Simulation summary

Within HSE06, vanadium substituting for Hf in monoclinic hafnium(IV) oxide (charge 0, spin 1/2, about C1 symmetry, nucleus: V with 7 O at 1.84 to 2.34 Å, part of the defect and with the most spin) (remark: not checked against measurements) is found to have a C$_Q$(⁵¹V) of 10.9 MHz and an asymmetry parameter η of 0.43.
Within DD-PBE0 on HSE06 geometries, vanadium substituting for Hf in hafnon (hafnium(IV) silicate) (charge 0, spin 1/2, about D2d symmetry, nucleus: V with 8 O at 2.05 to 2.17 Å, part of the defect and with the most spin) (remark: not checked against measurements) is found to have a C$_Q$(⁵¹V) of -13.0 MHz.
The complex formed by vanadium substituting for Si and a Si-on-C antisite defect in 4H-carborundum (4H polytype, charge 0, spin 1/2, on the quasi-cubic site of C and the quasi-cubic site of Si, about C1 symmetry, nucleus: V with 4 C at 1.90 to 2.40 Å and 2 Si at 2.28 to 2.61 Å, part of the defect and with the most spin) was studied in r²SCAN on HSE06 geometries (remark: not checked against measurements), where its C$_Q$(⁵¹V) equals 3.46 MHz.
Within DD-PBE0 on HSE06 geometries, vanadium substituting for Si in sinoite (disilicon dinitride oxide) (charge -2, spin 3/2, about C1 symmetry, nucleus: V with 1 O at 1.92 Å and 3 N at 2.04 to 2.05 Å, part of the defect and with the most spin) (remark: not checked against measurements) is found to have a C$_Q$(⁵¹V) of 7.99 MHz.